First-principles data

r²SCAN+rVV10 with HSE06 band edges predicts that a selenium interstitial (Se<sub>i</sub>) in BaGa<sub>2</sub>Se<sub>4</sub> (Cccm, No. 66) has a no. of unpaired e⁻ (charge +2) of 0.00, a no. of unpaired e⁻ (charge 0) of 0.00 and a no. of unpaired e⁻ (charge -1) of 1.
r²SCAN+rVV10 predicts that Th(SO<sub>4</sub>)(TeO<sub>3</sub>) (P2<sub>1</sub>/c, No. 14) has a layer exfoliation energy of 51.5 meV/Å^2, an E<sub>exf</sub> of 100 meV/atom and an exfoliation energy without layer relaxation of 74.1 meV/Å^2.
r²SCAN with HSE06 band edges gives interstitial H in La3GaO6 (Cmc21) (in the growth that favours it most) a formation energy in the +1 charge state with the Fermi level at the valence band maximum of -2.14 eV and a formation energy in the -1 charge state with the Fermi level at the valence band maximum of 4.93 eV.
r²SCAN gives the carbon–vacancy complex (C<sub>O</sub>–Va<sub>O</sub>) in monoclinic HfO<sub>2</sub> (P2<sub>1</sub>/c, No. 14) (remark: C_O–v_O(+8) may not be converged) a metastable transition level ε(7+/8+) measured from the VBM of 1.15 eV.
HSE predicts that a vacant copper site (Va<sub>Cu</sub>) in AgCuAl<sub>2</sub>Te<sub>4</sub> (I-42m, No. 121) has a transition level ε(−/0) measured from the VBM of 0.07 eV and a transition level ε(−/0) measured down from the CBM of 1.42 eV.
RPA+ on r²SCAN's orbitals gives interstitial arsenic diffusion in ordered crystalline InGaZnO<sub>4</sub> (+3 charge state) (remark: this method missed its lab check) an E<sub>m</sub> along [0 1 0] of 1.43 eV.
r²SCAN gives CaCu<sub>2</sub>F<sub>8</sub> (101) (I422, No. 97) (top layer F, then F) a surface energy of 0.3 J m-2.
HSE predicts that anti-bixbyite Mg<sub>3</sub>P<sub>2</sub> (110) (top layer Mg<sub>2</sub>P, then Mg<sub>2</sub>P<sub>2</sub>, from the bulk band edges) has an ionisation energy of 5.3 eV.
r²SCAN with HSE06 band edges gives F on O's site in SrIn2O4 (Pnma) (site 4c at 0.48 0.25 0.28, in the growth that favours it most) (remark: further charges may be stable) a formation energy with the Fermi level at midgap of -0.43 eV.
r²SCAN with HSE06 band edges gives antimony at the tin position (Sb<sub>Sn</sub>) in CaSnF<sub>6</sub> (R-3, No. 148) a zero-phonon energy for hole capture at a centre of charge 0 of 5.63 eV, a lattice reorganization energy λ (h⁺ capture, initial q = 0) of 2.05 eV, an average vibrational quantum for hole capture by a center of charge 0 of 65 meV, a lower bound on the Huang–Rhys factor S for hole capture in charge state 0 of 31.6, a classical hole capture barrier (q = 0) of 1.56 eV and a photoluminescence peak energy for radiative recombination of a valence-band hole with the defect in charge state 0 of 3.58 eV.
r²SCAN with HSE06 band edges predicts that a gallium interstitial (Ga<sub>i</sub>) in GaVO<sub>4</sub> (C2/m, No. 12) (at the allowed chemical potentials that minimize its formation energy) has a formation energy in the +3 charge state with the Fermi level at the valence band maximum of -4.14 eV, a formation energy in the +2 charge state with the Fermi level at the valence band maximum of -2.03 eV, a formation energy in the +1 charge state with the Fermi level at the valence band maximum of 1.24 eV and a formation energy in the 0 charge state with the Fermi level at the valence band maximum of 4.64 eV.
r²SCAN with HSE06 band edges predicts that the hydrogen interstitial (H<sub>i</sub>) in ScVO<sub>2</sub>(SeO<sub>3</sub>)<sub>2</sub> (P2<sub>1</sub>/c, No. 14) has a transition level ε(0/+) measured from the VBM of 2.04 eV and a transition level ε(0/+) measured down from the CBM of 1.92 eV.
r²SCAN with HSE06 band edges predicts that a vacant bismuth site (Va<sub>Bi</sub>) in TbBi<sub>2</sub>O<sub>4</sub>Br (P4/mmm, No. 123) (remark: further charges may be stable) has a no. of unpaired e⁻ (charge +2) of 1, a no. of unpaired e⁻ (charge +1) of 2 and a no. of unpaired e⁻ (charge -3) of 0.00.
r²SCAN+rVV10 with HSE06 band edges predicts that a vacant tin site (Va<sub>Sn</sub>) in Ba<sub>3</sub>SnTeS<sub>4</sub> (Cmcm, No. 63) (at the allowed chemical potentials that minimize its formation energy) (remark: further charges may be stable) has a formation energy with the Fermi level at midgap of 1.92 eV.
r²SCAN+rVV10 gives C<sub>10</sub>H<sub>12</sub>MnN<sub>2</sub>O<sub>6</sub> (110) (C2/c, No. 15) (top layer H (out of NH<sub>2</sub>), then H (out of CH), H (out of OH), C (out of C<sub>2</sub>H), C, H, H, CH (out of C<sub>2</sub>H), O (out of OH), C (out of CH), NH (out of NH<sub>2</sub>) and CO) a surface energy of 0.2 J m-2.
r²SCAN with HSE06 band edges predicts that Be on B's site in H-LaBO3 (P21/m) (in the growth that favours it most) has a formation energy in the +1 charge state with the Fermi level at the valence band maximum of 1.50 eV, a formation energy in the 0 charge state with the Fermi level at the valence band maximum of 1.86 eV and a formation energy in the -1 charge state with the Fermi level at the valence band maximum of 2.88 eV.
r²SCAN predicts that the (130) surface of LaSi2P6 (Cmc21) (ending in 3 P over LaSiP2, LaSiP, P, 3 P, P, LaP, P, LaSiP, Si2P2, SiP, P, SiP, P, SiP3, SiP3, P, SiP, P, SiP, Si2P2, LaSiP, P, LaP, P, 3 P, P, LaSiP, LaSiP2, 3 P and P, from the bulk band edges) has an ionisation energy of 4.8 eV.
r²SCAN gives a self-trapped electron polaron in Ag<sub>2</sub>HgSiS<sub>4</sub> (I-42m, No. 121) (remark: no self-trapped carrier was found) a polaron stabilization energy of 0.00 eV.
r²SCAN+rVV10 predicts that InBi (100) (P4/nmm, No. 129) (top layer InBi, then InBi) has an azimuthally averaged tensile surface stress of 0.2 N/m.
r²SCAN+rVV10 with HSE06 band edges predicts that a vacant tin site (Va<sub>Sn</sub>) in Pt<sub>2</sub>SnS<sub>6</sub> (C2/m, No. 12) (at the allowed chemical potentials that minimize its formation energy) (remark: further charges may be stable) has a formation energy in the +1 charge state with the Fermi level at the valence band maximum of 2.55 eV, a formation energy in the 0 charge state with the Fermi level at the valence band maximum of 2.92 eV, a formation energy in the -1 charge state with the Fermi level at the valence band maximum of 4.35 eV, a formation energy in the -2 charge state with the Fermi level at the valence band maximum of 5.67 eV, a formation energy in the -3 charge state with the Fermi level at the valence band maximum of 7.85 eV and a formation energy in the -4 charge state with the Fermi level at the valence band maximum of 9.77 eV.
r²SCAN+rVV10 with HSE06 band edges predicts that vanadium at the cadmium position in Cd<sub>4</sub>BeSe<sub>5</sub> (I-4, No. 82) has a transition level ε(0/+) measured from the VBM of 1.36 eV and a transition level ε(0/+) measured down from the CBM of 0.61 eV.
r²SCAN gives the (011) surface of LiTaO3 (Pnma) (ending in half a plane of O over half a plane of Li, half a plane of O and TaO, from the bulk band edges) an ionisation energy of 7.9 eV.
r²SCAN with HSE06 band edges gives thulium at the calcium position (Tm<sub>Ca</sub>) in Ca<sub>3</sub>Al<sub>2</sub>As<sub>4</sub> (C2/c, No. 15) (4e (0, 0.1, 0.25), under optimal growth conditions for forming this defect) a formation energy in the +1 charge state with the Fermi level at the valence band maximum of -0.17 eV, a formation energy in the 0 charge state with the Fermi level at the valence band maximum of 1.42 eV and a formation energy in the -1 charge state with the Fermi level at the valence band maximum of 3.36 eV.
r²SCAN+rVV10 predicts that the (011) surface of Ga2SnSe4 (Cccm) (ending in 2 Se over Ga) has a theoretical surface bandgap E<sub>g</sub> of 1.62 eV.
r²SCAN with HSE06 band edges gives O on P's site in BaP10 (Cmc21) (site 4a at 0 0.19 0.58) a ZPL (e⁻ capture at q = 0) of 1.09 eV, a relaxation energy for electron capture in charge state 0 of 0.22 eV, a mean phonon energy ħω for electron capture at q = 0 of 30 meV, a lower limit of the Huang-Rhys parameter for electron capture at q = 0 of 7.3, a classical electron capture barrier for charge state 0 of 0.85 eV and a peak photon energy emitted if electron capture by the 0 charge state is radiative of 0.87 eV.
r²SCAN+rVV10 with HSE06 band edges predicts that Br on Se's site in 1T-HfSe2 (P-3m1) has a transition level ε(0/+) measured from the VBM of 1.14 eV and a transition level ε(0/+) measured down from the CBM of 0.01 eV.
CCSD(T) embedded in RPA+ gives a neutral vacant oxygen site (Va<sub>O</sub>) in rhombohedral YOF (neutral) (remark: this method missed its lab check) an E<sub>f</sub> relative to half a free O<sub>2</sub> molecule of 7.58 eV.
r²SCAN predicts that a neutral vacant oxygen site (Va<sub>O</sub>) in wolframite-type InTaO<sub>4</sub> (4g site at (0.29, 0.4, 0.06), under O-rich conditions) has a formation energy before relaxation of 5.94 eV and a change in net magnetic moment of 0.0 μ_B.
RPA+ on r²SCAN's orbitals gives the nitrogen–vacancy pair moving on the oxygen sublattice in tetragonal SnO (+1 charge state) (remark: this method missed its lab check) a barrier height for (0 0 1) in-plane migration of 1.11 eV.
r²SCAN+U predicts that BaCr(PO<sub>4</sub>)<sub>2</sub> (C2/m, No. 12) has a magnetisation μ<sub>0M</sub> of 0.15 T.
r²SCAN gives Cu<sub>2</sub>MgSiTeSe<sub>3</sub> (110) (Cm, No. 8) (top layer half a plane of Mg, then Te, from the bulk band edges) an ionisation energy of 5.2 eV.
r²SCAN+rVV10 gives a neutral vacant silver site (Va<sub>Ag</sub>) in AgMn<sub>2</sub>InTe<sub>4</sub> (I-42m, No. 121) (Ag-rich) a formation energy before relaxation of 1.18 eV.